## tungsten oxide WO2 in Cmcm
DFT-PBEsol results
mass density: 12.37 g/cm^3
average nearest-neighbor distance ⟨dNN⟩: 2.100 angstrom
lattice parameter a: 5.066 angstrom
lattice parameter b: 4.802 angstrom
unit cell dimension c: 4.765 angstrom
⟨d⟩ from the W site to its 7 NNs: 2.116 angstrom
measured: WO2 (P21/c): density 11.05 g/cm³

## Bi4AsO4I in C2/m
MACE-MPA-0 (machine-learned potential) results
V/N: 20.9 Å³ per atom

## Ge3C in C2/m, (010) in-plane biaxial strain of +1%
SevenNet-0 (machine-learned potential) results
strain energy Es: 0.705 meV atom⁻¹
⟨σ∥⟩ (tension positive): 0.615 GPa

## zincblende SiGe, (001) in-plane biaxial strain of -0.75%
Tersoff (force field) results
frequency of the lowest Γ-point optical mode (negative values denote imaginary frequencies): 447.3 cm^-1

## zincblende ZnO
BLYP results
effective mass of electrons: 0.13 m_e
measured: ZnO (phase not stated): electron mass 0.27 m_e (4 K)

## yttrium scandium indium nitride YScInN3 in Pmmm
PET-MAD-S 1.6+D3(BJ) (machine-learned potential) results
bulk modulus B0: 184 GPa

## strontium aluminum tantalum oxide Sr2AlTaO6 in P4/mmm, lattice parameters set to Ba2AlTaO6 values
DFT-PBEsol results
G_VRH: 99.59 GPa
Young's modulus (Voigt–Reuss–Hill average): 241.2 GPa
single-crystal elastic constant C11: 298.9 GPa
single-crystal elastic constant C12: 74.46 GPa
single-crystal elastic constant C13: 76.60 GPa

## Ga5AlN4As2 in P3m1
PET-MAD-S 1.6 (machine-learned potential) results
remark: without LO-TO splitting
maximum zone-center phonon frequency (no LO-TO splitting): 742 cm^-1